HSE06 ΔSCF on r²SCAN+rVV10 geometries predicts that a surface Ga atom (bonded to 4 O; 1.6 Å below the adsorbate-free surface's top heavy atom) beside the adsorbed product of the step O-H* + O-GaMe2* → (O)2GaMe* + CH4 (earlier: GaMe3 binds at O-H and loses Me as CH4) on amorphous InGaZnO4 surface at a coverage of 6.9 OH per nm² (at a coverage of 0.86/nm²) (remark: its lab check passed, but had no case like this; one small patch, and a learned potential made the glass; the surface is metastable, as it has a lower form; its calibration, in a metal, may not carry over; the product may have lower forms) has an EB(Ga 2p3/2) (adsorbate-free surface E_vac = 0, calibrated to one experimental line) of 1122.07 eV.
HSE06 ΔSCF on r²SCAN+rVV10 geometries predicts that a surface Ga atom (bonded to 3 O, and to Cl of the adsorbate; 0.1 Å above the adsorbate-free surface's top heavy atom) beside the adsorbed product of the step MoO2Cl2 → MoO2Cl* + Cl* on adsorbate-free β-Ga2O3(010) (at a coverage of 0.73/nm²) (remark: its lab check passed, but had no case like this; the surface is metastable, as it has a lower form; its calibration, in a metal, may not carry over; the product may have lower forms) has an EB(Ga 2p3/2) (adsorbate-free surface E_vac = 0, calibrated to one experimental line) of 1123.32 eV.
HSE06 ΔSCF on r²SCAN+rVV10 geometries gives a surface Ga atom (bonded to 3 N, and to Cl of the adsorbate; level with the adsorbate-free surface's top heavy atom) beside reacted MoO2Cl2 (split into ClMoO2 (on Ga and N) and Cl (on Ga)) on clean GaN(10-10) slab (at a coverage of 1.01/nm²) (remark: its lab check passed, but had no case like this; its calibration, in a metal, may not carry over; other products may be lower) an EB(Ga 2p3/2) (adsorbate-free surface E_vac = 0, calibrated to one experimental line) of 1122.52 eV.
HSE06 ΔSCF on r²SCAN+rVV10 geometries predicts that a surface Ga atom (bonded to 3 As, and to Cl of the adsorbate; 0.2 Å below the adsorbate-free surface's top heavy atom) beside reacted SiH2Cl2 (split into ClH2Si (on As) and Cl (on Ga)) on clean GaAs(110) slab (at a coverage of 0.74/nm²) (remark: its lab check passed, but had no case like this; its calibration, in a metal, may not carry over; other products may be lower) has an EB(Ga 2p3/2) (adsorbate-free surface E_vac = 0, calibrated to one experimental line) of 1122.01 eV.
r²SCAN ΔSCF on r²SCAN+rVV10 geometries gives a Ga atom (in C2H6Ga; bonded to 2 C, and to O of the surface) of reacted GaMe3 (split into C2H6Ga (on O) and CH3 (on Si)) on amorphous SiO2 with 4.1 Si-CH3 groups/nm² (at a coverage of 0.69/nm²) (remark: its lab check passed, but had no case like this; one small patch, and a learned potential made the glass; its calibration, in a metal, may not carry over; other products may be lower) an EB(Ga 2p3/2) (adsorbate-free surface E_vac = 0, calibrated to one experimental line) of 1123.15 eV.